Calculated properties

We ran r2SCAN meta-GGA on BaCu2GeSe4 (P3121) and found that its E_form is -0.8 eV/atom.

When LaYAl2O6 (Pmn21) is calculated with r2SCAN meta-GGA, the E_form is -3.6 eV/atom.

When CdGa4O7 (C2/c) is calculated with r2SCAN meta-GGA, the E_form is -1.9 eV/atom.

When PbZn16Sn7O32 (C2/m) is calculated with r2SCANh, the E_form is -1.7 eV/atom.

We ran r2SCAN+rVV10 on SbAsO5 (C2) and found that its E_form is -1.3 eV/atom.

We ran HSE06 hybrid DFT on GaPO4 (I-4) and found that its E_form is -2.3 eV/atom. Measurements on GaPO4 (trigonal, P3121) find a formation enthalpy of -1413 kJ/mol, or -2.441 eV/atom.

When Al17O21N3 (P1) is calculated with r2SCAN meta-GGA, the E_form is -3.0 eV/atom.

We ran r2SCAN+rVV10 on MoHg6P13Te (P-3) and found that its E_form is 0.1 eV/atom.